Computed values

Q: What does r2SCAN with spin–orbit coupling give for ordered InAs₀.₂₅P₀.₇₅ (Amm2, No. 38) (remark: The undoped crystal's own electrons and holes change the coefficient by 10 μV/K or more up to 10¹⁸ per cm³ at 900 K, and the second set's often at heavier doping and lower temperature too. Those values hang on the gap, and on giving electrons and holes the same relaxation time. r2SCAN usually makes a gap too narrow. HSE06 gives these bands a gap of 1.06 eV)?
A: The undoped Seebeck coefficient with scattering by density of states (600 K) is -611 μV/K and the undoped Seebeck coefficient with scattering by density of states (900 K) is -394 μV/K.

Q: What does r2SCAN+rVV10 give for K₂ZnSiSe₄ (Fddd, No. 70)?
A: The mean on site force constant (K) is 21 N/m, the mean on site force constant (Zn) is 96 N/m, the mean on site force constant (Si) is 257 N/m and the mean on site force constant (Se) is 115 N/m.

Task: estimate the r2SCAN+U and HSE06 result for MnIn₂TiO₆ (R3, No. 146) (remark: signs depend on the cell's orientation).
Answer: piezoelectric strain coefficient (d11) -4.4 pC/N, piezoelectric strain coefficient (d14) 9.4 pC/N, piezoelectric strain coefficient (d15) -13.4 pC/N, piezoelectric strain coefficient (d22) -3.2 pC/N, piezoelectric strain coefficient (d31) 0.0 pC/N and piezoelectric strain coefficient (d33) -6.9 pC/N

Task: estimate the r2SCAN result for NaNdO₂ (I4₁/amd, No. 141).
Answer: vibrational free energy (50 K) 47 meV/atom, vibrational free energy (100 K) 45 meV/atom, vibrational free energy (200 K) 32 meV/atom, vibrational free energy (298 K) 10 meV/atom, vibrational free energy (600 K) -96 meV/atom and vibrational free energy (1000 K) -296 meV/atom

Q: What does r2SCAN+rVV10 give for Ag3SbSe2S2 (C2)?
A: The volume is 24.3 Å³ per atom.

Task: estimate the r2SCAN+U result for MnSiO₃ (Pbcn, No. 60) (300 K).
Answer: median speed (heat carriers along the worst direction) 1.5 km/s and median lifetime (heat carriers along the worst direction) 1.6 ps

Task: estimate the r2SCAN result for BaAg₂SiSe₂S₂ (C2, No. 5).
Answer: powder d 6.05 pm/V, largest d with pump and harmonic polarised alike 9.90 pm/V and Miller ratio 0.044 pm/V

Task: estimate the HSE06 with spin–orbit coupling result for conduction-band electrons in Li₂Ti₆O₁₃ (C2/m, No. 12) (remark: The electrons are so heavy that they may hop rather than move in bands, which the calculation assumes).
Answer: highest power factor over relaxation time (300 K) 11 ×10¹⁰ W/(m K² s), highest power factor over relaxation time (600 K) 13 ×10¹⁰ W/(m K² s) and highest power factor over relaxation time (900 K) 15 ×10¹⁰ W/(m K² s)

Task: estimate the HSE06 result for p-type carriers in RbSmSe₂ (R-3m, No. 166).
Answer: Seebeck coefficient at 900 K (doping 1e+18 per cm³) 691 μV/K, Seebeck coefficient at 900 K (doping 1e+19 per cm³) 493 μV/K, Seebeck coefficient at 900 K (doping 1e+20 per cm³) 298 μV/K and Seebeck coefficient at 900 K (doping 1e+21 per cm³) 135 μV/K

Task: estimate the r2SCAN result for CuRhSiS₄ (Imma, No. 74) (300 K).
Answer: median free path (heat carriers) 150 nm, median speed (heat carriers) 3.5 km/s and median lifetime (heat carriers) 39 ps

Task: estimate the r2SCAN+rVV10 result for BaGa₂As₂ (P2₁/c, No. 14).
Answer: rms displacement at 298 K (Ba, a) 0.118 Å, rms displacement at 298 K (Ba, b) 0.114 Å, rms displacement at 298 K (Ba, c) 0.108 Å, rms displacement at 298 K (Ga, a) 0.106 Å, rms displacement at 298 K (Ga, b) 0.096 Å and rms displacement at 298 K (Ga, c) 0.096 Å

Task: estimate the r2SCAN+U result for CuNiInF₆ (P-31c, No. 163) (300 K).
Answer: cubic forces at classical thermal displacements percent of harmonic 24, four phonon percent of heat carrying phonons scattering 23 and tunnelling percent of conductivity 34

Q: What does r2SCAN give for Ba₄LaRu₃O₁₂ (C2/m, No. 12)?
A: The formation energy is -2.35 eV per atom.

Q: What does r2SCAN with spin–orbit coupling give for p-type carriers in YbMgGa₄ (P-6m2, No. 187) (remark: The undoped crystal's own electrons and holes change the coefficient by 10 μV/K or more up to 10²¹ per cm³ at 300 K, up to 10²¹ at 600 K and up to 10²¹ at 900 K, and the second set's often at heavier doping and lower temperature too. Those values, of which some even have their sign reversed, hang on the overlap, and on giving electrons and holes the same relaxation time. r2SCAN can close a real gap. HSE06 gives these bands no gap)?
A: The Seebeck coefficient at 300 K (doping 1e+18 per cm³) is -32 μV/K, the Seebeck coefficient at 300 K (doping 1e+19 per cm³) is -32 μV/K, the Seebeck coefficient at 300 K (doping 1e+20 per cm³) is -33 μV/K and the Seebeck coefficient at 300 K (doping 1e+21 per cm³) is -35 μV/K.

Task: estimate the r2SCAN result for Sc₂PdAl₈ (P4/mmm, No. 123).
Answer: resistivity rise at 300 K 0.40 % per K, resistivity at 77 K 1.1 μΩ cm, resistivity of 8nm wire along best of three axes at 300 K 21 μΩ cm, current weighted mean free path at 300 K 14 nm, Drude lifetime at 300 K 18 fs and electronic thermal conductivity by Wiedemann Franz at 300 K 65 W/(m K)

Task: estimate the r2SCAN+U result for SnVO₂ (C2/m, No. 12).
Answer: rms displacement at 298 K (O, a) 0.078 Å, rms displacement at 298 K (O, b) 0.075 Å and rms displacement at 298 K (O, c) 0.077 Å

Q: What does r2SCAN give for ScZrN (P-6m2, No. 187)?
A: The electron phonon coupling lambda is 0.32, the three lowest branches share of lambda is 76 %, the superconducting temperature is 0.00 K, the superconducting temperature anisotropic is 3.0 K, the Sommerfeld coefficient with phonon enhancement is 2.8 mJ/(K² mol of formula units) and the states of both spins at Fermi level is 0.30 per eV per atom.

Q: What does r2SCAN give for CaSiN2 (I-42d)?
A: The electronic permittivity is 4.64, the ionic permittivity is 9.74, the refractive index is 2.15, the birefringence is 0.032, the reflectance below the gap is 0.134 and the electronic polarisability is 6.27 Å³ per formula unit.

Task: estimate the HSE06 result for CrMo₂S₄ (C2/c, No. 15).
Answer: electronic permittivity 15.3, refractive index 3.91, birefringence 1.013, reflectance below the gap 0.351 and electronic polarisability 23.0 Å³ per formula unit

Q: What does r2SCAN+rVV10 give for CaBi₂S₄ (Pnma, No. 62) (300 K)?
A: The cubic forces at classical thermal displacements percent of harmonic is 20, the four phonon percent of heat carrying phonons scattering is 7 and the tunnelling percent of conductivity is 22.

Q: What does r2SCAN give for MgSnP2 (I-42d)?
A: The mean phonon frequency (Mg) is 246 cm-1, the mean phonon frequency (Sn) is 135 cm-1 and the mean phonon frequency (P) is 274 cm-1.

Task: estimate the r2SCAN with spin–orbit coupling result for p-type carriers in Mg₂CdZn₂Te₅ (I-4m2, No. 119).
Answer: Seebeck coefficient at 600 K (doping 1e+18 per cm³) 587 μV/K, Seebeck coefficient at 600 K (doping 1e+19 per cm³) 390 μV/K, Seebeck coefficient at 600 K (doping 1e+20 per cm³) 206 μV/K and Seebeck coefficient at 600 K (doping 1e+21 per cm³) 65 μV/K

Q: What does r2SCAN give for BiMg₂O₂(PO₄) (Pnma, No. 62)?
A: The mean on site force constant (Bi) is 257 N/m, the mean on site force constant (Mg) is 177 N/m, the mean on site force constant (P) is 1013 N/m and the mean on site force constant (O) is 293 N/m.

Task: estimate the r2SCAN+U result for Y2FeO5 (Pnma) (at 300 K).
Answer: cubic forces at classical thermal displacements percent of harmonic 16, four phonon percent of heat carrying phonons scattering 3 and tunnelling percent of conductivity 8